First-principles data

At the DFT-PBEsol level, CoAl₈ intermetallic (I4/mmm) shows a volume of 14.9 Å³/atom.

At the DFT-r2SCAN level, Cu5In2Sn (I4/mmm) (on the lattice of Ag5In2Sn) (remark: doubtful) shows a density of states within about 0.2 eV of the Fermi level of 0.364 states/eV per atom.

At the DFT-PBEsol level, zinc-blende BeS (F-43m) (-1.5% biaxial strain in the (111) plane) shows a volume of 13.8 Å³/atom.

At the SevenNet-l3i5 (machine-learned potential) level, V2FeC2 (Cmc21) shows a formation energy of -0.34 eV/atom.

According to DFT-r2SCAN, YMn₃Zn₉ intermetallic (C2/m) (remark: not the ground state; doubtful) has a volume of 15.7 Å³/atom.

At the DFT (LDA) level, ordered MnSe₀.₅Te₀.₅ (P3m1) (remark: not the ground state) shows a formation energy of 0.02 eV/atom.

At the CHGNet 0.3.0 (machine-learned potential) level, ZrFeCo4 (F-43m) shows a volume of 12.8 Å³/atom.

At the DFT (LDA) level, ordered MnTe₀.₃₇₅Se₀.₆₂₅ (Cm) (remark: not the ground state) shows a net magnetic moment of 1.44 μB/atom.